Computed values

According to HSE06 with spin-orbit coupling, CsAuP [Cmce] has a HSE06 direct–fundamental gap difference including SOC of 0.53 eV and a HSE06 band gap reduction due to spin-orbit coupling of 0.05 eV.